Simulation summary

tetragonal At2Cl2Cs2Pb (I4/mmm, no. 139) | r2SCAN | density 5.013 g/cm³ | mean distance to the nearest neighbour 3.245 Å | lattice constant a 5.725 Å | lattice constant c 19.48 Å | mean distance from the Pb site to its 4 nearest neighbours 2.863 Å
monoclinic ordered W0.5Mo0.5Se0.75Te1.25 (Cm, no. 8), pressure: 4 GPa | r2SCAN+rVV10 | volume 22.1 Å³/atom